We ran PBEsol on r2SCAN geometries on iron interstitial in hydrogenated silicon nitride glass (SiN:H), 20 at.% hydrogen (averaged over the lowest-energy site in each cell) (remark: not checked against measurements; the glass is a bond-switching model; the guest binds to a flaw of the glass in some cells; an electronic state is unsure; inside a band) and found that its (+3/+2) charge transition level above the VBM is -0.53 eV.
We ran r2SCAN with HSE06 band edges on sulfur-site fluorine (F<sub>S</sub>) in zinc-blende ZnS (remark: the host's gap may be too narrow; this method missed its lab check) and found that its (+1/-1) charge transition level above the VBM is 2.54 eV and its (+1/-1) charge transition level below the CBM is 0.83 eV.
When interstitial potassium (K<sub>i</sub>) in tetragonal gallium aluminum antimonide GaAlSb<sub>2</sub> (P-4m2, tetragonal) (ordered phase of the alloy) is calculated with r2SCAN+rVV10 with HSE06 band edges + a hydrogenic model with r2SCAN's band mass (remark: a lower state may be missing; spin-orbit coupling matters here, and is left out), the (+1/0) charge transition level above the VBM is 1.08 eV and the (+1/0) charge transition level below the CBM is 0.01 eV.
When the fluorine-titanium pair (F<sub>O</sub>–Ti<sub>Hf</sub>) in hafnon (HfSiO<sub>4</sub>) (ground-state configuration in each charge state) is calculated with HSE06 (remark: not checked against measurements), the (0/-1) charge transition level above the VBM is 5.81 eV, the rate of change with pressure of E<sub>T</sub> − E<sub>V</sub> for the (0/-1) level is 42 meV/GPa and the linear pressure coefficient of E<sub>CBM</sub> − ε(0/-1) is -18 meV/GPa.
When tin-site magnesium (Mg<sub>Sn</sub>) in rutile SnO<sub>2</sub> (net magnetization 2 μB (q = 0), 1 μB (q = -1)) is calculated with r2SCAN (remark: the spin is unsure; depends on the cell's size; this method missed its lab check), the (0/-1) charge transition level above the VBM is 0.04 eV and the (0/-1) charge transition level below the CBM is 1.74 eV.
When aluminum-site barium (Ba<sub>Al</sub>) in cubic gallium aluminum phosphide GaAl<sub>3</sub>P<sub>4</sub> (P-43m, cubic) (ordered phase of the alloy) is calculated with r2SCAN with HSE06 band edges + a polaron self-interaction correction (remark: this method missed its lab check), the (0/-1) charge transition level above the VBM is 1.18 eV and the (0/-1) charge transition level below the CBM is 1.12 eV.
We ran r2SCAN on silicon-site aluminum (Al<sub>Si</sub>) in zircon-type ZrSiO<sub>4</sub> (net magnetization 1 μB (q = 0), 0 μB (q = -1)) (remark: the same atoms are lower as another defect; this method missed its lab check) and found that its (0/-1) charge transition level above the VBM is 0.11 eV and its (0/-1) charge transition level below the CBM is 5.13 eV.
We ran HSEsol on aluminum-site indium (In<sub>Al</sub>) in α-Al<sub>2</sub>O<sub>3</sub> (R-3c, rhombohedral) (ground-state configuration in each charge state) (remark: not checked against measurements) and found that its (+1/0) charge transition level above the VBM is 0.21 eV, its rate of change with pressure of E<sub>T</sub> − E<sub>V</sub> for the (+1/0) level is -6 meV/GPa and its linear pressure coefficient of E<sub>CBM</sub> − ε(+1/0) is 56 meV/GPa.